DFT results

Formula, Symmetry, Theory, Average volume per atom [A^3/atom]
Sr₅Ca₂ intermetallic, C2/m, PET-OMAD-S (machine-learned potential), 48.4